r²SCAN, from the Fermi surface predicts that Mn3Ge5 (space group P-4n2) has a directionally averaged Drude plasma energy of 2.05 eV. r²SCAN, from the Fermi surface gives Mg5MnRh6 (space group Cmmm) a directionally averaged Drude plasma energy of 4.18 eV. r²SCAN, from the Fermi surface gives Mn3Al5 (space group I4/mmm) a directionally averaged Drude plasma energy of 3.49 eV. r²SCAN, from the Fermi surface gives TiCo4Al3 (space group I4/mmm) a directionally averaged Drude plasma energy of 3.90 eV.